Computed values

bond-breaking step that turns adsorbed CH₃CH₂C into adsorbed CH₃CHC plus hydrogen adatom on Ni/Si-terminated NiSi(111) / r²SCAN+rVV10//rev-vdW-DF2 (remark: the same calculation in rev-vdW-DF2 missed its lab check) / energy barrier for the surface reaction from the adsorbed initial state: 0.66 eV